TiW3 (C2/m); BEEF-vdW; near-Fermi-level density of states (DOS, window half-width ≈ 0.4 eV): 0.765 states/eV per atom
NbPtPd₄ (P2/m); AM05; near-Fermi-level density of states (DOS, window half-width ≈ 0.4 eV): 0.720 states/eV per atom
Pb₂TeSe₆ (C2/m); WC (remark: doubtful); near-Fermi-level density of states (DOS, window half-width ≈ 0.4 eV): 0.311 states/eV per atom
FeCoNi₄ (Pmm2); rev-vdW-DF2; near-Fermi-level density of states (DOS, window half-width ≈ 0.4 eV): 1.177 states/eV per atom; near-E_F spin polarization: -55.93 %; maximum site-projected spin moment: 2.613 μ_B
Sc₄Zr₂ZnGaC₂ (I4/mmm); WC; near-Fermi-level density of states (DOS, window half-width ≈ 0.4 eV): 0.451 states/eV per atom
In5GaS8 (I-4), -2% uniaxial strain along [110]; DFT (LDA) (remark: doubtful: the cell's symmetry or starting geometry may have kept it from a lower structure); near-Fermi-level density of states (DOS, window half-width ≈ 0.4 eV): 0.228 states/eV per atom
Ta₂NbRu₆Pt₃ (C2/m), at 8 GPa; DFT (r2SCAN); near-Fermi-level density of states (DOS, window half-width ≈ 0.4 eV): 0.655 states/eV per atom
SnPbGe10 (Cm); hybrid DFT (HSE06); near-Fermi-level density of states (DOS, window half-width ≈ 0.4 eV): 0.050 states/eV per atom; enthalpy of mixing ΔH_mix from the P3m1 end members SnGe₅ and PbGe₅: 1.044 meV per atom
Cd2InBi (P4/mmm); DFT (LDA); near-Fermi-level density of states (DOS, window half-width ≈ 0.4 eV): 0.437 states/eV per atom; highest Gamma-point phonon wavenumber of the calculated cell: 123.2 cm⁻¹
SrAgIn (Imm2); vdW-DF-cx; near-Fermi-level density of states (DOS, window half-width ≈ 0.4 eV): 0.552 states/eV per atom
RhIn2 (I4/mcm); DFT (r2SCAN) (remark: doubtful: the cell's symmetry or starting geometry may have kept it from a lower structure); near-Fermi-level density of states (DOS, window half-width ≈ 0.4 eV): 0.473 states/eV per atom
HfZrSi (Ima2); optB88-vdW; near-Fermi-level density of states (DOS, window half-width ≈ 0.4 eV): 0.527 states/eV per atom; enthalpy of mixing ΔH_mix from the I4/mcm end members Hf₂Si and Zr₂Si: 2.920 meV per atom
HfTa₂O₄ (I4₁/amd); rVV10 (remark: doubtful); near-Fermi-level density of states (DOS, window half-width ≈ 0.4 eV): 0.349 states/eV per atom
Ag₂GeS₃ (Imm2); optB86b-vdW; near-Fermi-level density of states (DOS, window half-width ≈ 0.4 eV): 0.111 states/eV per atom
SrCaY₂Au₄Zn₄ (C2/m), +2.4% biaxial strain parallel to (001); hybrid DFT (HSE06) (remark: doubtful: the average over energy may be far from the value at the Fermi level itself, and can even change the other way); near-Fermi-level density of states (DOS, window half-width ≈ 0.4 eV): 0.524 states/eV per atom
BaZnGe (Cmcm); hybrid DFT (HSE06); near-Fermi-level density of states (DOS, window half-width ≈ 0.4 eV): 0.174 states/eV per atom
SrCaIr₄Ge₄ (Cmmm); DFT-PBEsol; near-Fermi-level density of states (DOS, window half-width ≈ 0.4 eV): 0.300 states/eV per atom; isotropic shear modulus μ (Hill approximation): 74.02 GPa; polycrystalline Young's modulus (Hill): 185.0 GPa; highest Gamma-point phonon wavenumber of the calculated cell: 269.3 cm⁻¹; enthalpy of mixing ΔH_mix from the I4/mmm end members SrIr₂Ge₂ and CaIr₂Ge₂: 2.669 meV per atom; isotropic Poisson ratio (VRH): 0.250
Y₂La₄Pd₃Pt₃ (I4/mmm); TM; near-Fermi-level density of states (DOS, window half-width ≈ 0.4 eV): 0.784 states/eV per atom
Pb₃Si₄ (R3̄m), with the lattice vectors of Sn₃Si₄; DFT (r2SCAN); near-Fermi-level density of states (DOS, window half-width ≈ 0.4 eV): 0.102 states/eV per atom
SnGe₅P₆ (Cm); HSE06+D3(BJ); near-Fermi-level density of states (DOS, window half-width ≈ 0.4 eV): 0.035 states/eV per atom
Ag₂In (C2/c); BLYP; near-Fermi-level density of states (DOS, window half-width ≈ 0.4 eV): 0.280 states/eV per atom
Si₆GeCSn₄ (C2), +1.2% biaxial strain parallel to (001); TPSS; near-Fermi-level density of states (DOS, window half-width ≈ 0.4 eV): 0.141 states/eV per atom
NbMoAl₁₀ (P312); revTPSS; near-Fermi-level density of states (DOS, window half-width ≈ 0.4 eV): 0.423 states/eV per atom
Cu₃Se₂ (R32); DFT (r2SCAN); near-Fermi-level density of states (DOS, window half-width ≈ 0.4 eV): 0.665 states/eV per atom; highest Gamma-point phonon wavenumber of the calculated cell: 209.0 cm⁻¹
Lu₃AlO (Pm3̄m); r2SCAN+rVV10; near-Fermi-level density of states (DOS, window half-width ≈ 0.4 eV): 0.598 states/eV per atom
PtCu (P6₃/mmc); DFT (LDA); near-Fermi-level density of states (DOS, window half-width ≈ 0.4 eV): 0.512 states/eV per atom
WRhO4 (Cmmm); MGGAC; near-Fermi-level density of states (DOS, window half-width ≈ 0.4 eV): 0.203 states/eV per atom
YLuRu4Ge2Si2 (Amm2); DFT-PBEsol; near-Fermi-level density of states (DOS, window half-width ≈ 0.4 eV): 0.511 states/eV per atom; isotropic shear modulus μ (Hill approximation): 70.19 GPa; polycrystalline Young's modulus (Hill): 183.6 GPa; highest Gamma-point phonon wavenumber of the calculated cell: 404.0 cm⁻¹; enthalpy of mixing ΔH_mix from the I4mm end members YRu₂GeSi and LuRu₂GeSi: 0.772 meV per atom; isotropic Poisson ratio (VRH): 0.308
WO₂ (Fm3̄m); SOGGA; near-Fermi-level density of states (DOS, window half-width ≈ 0.4 eV): 1.218 states/eV per atom
Cu₂GeTe₃ (P31m); revTPSS; near-Fermi-level density of states (DOS, window half-width ≈ 0.4 eV): 0.469 states/eV per atom
Ti₂Ni₅Pd (C222); DFT-PBEsol (remark: doubtful: it relaxed to a cell whose proportions differ from the given one's by over 8%); near-Fermi-level density of states (DOS, window half-width ≈ 0.4 eV): 0.952 states/eV per atom; isotropic shear modulus μ (Hill approximation): 88.70 GPa; polycrystalline Young's modulus (Hill): 233.2 GPa; highest Gamma-point phonon wavenumber of the calculated cell: 281.2 cm⁻¹; enthalpy of mixing ΔH_mix from the I4/mmm end members TiPd₃ and TiNi₃: 26.04 meV per atom; isotropic Poisson ratio (VRH): 0.315
Mg₂PtGaO₆ (R3); DFT (LDA); near-Fermi-level density of states (DOS, window half-width ≈ 0.4 eV): 0.422 states/eV per atom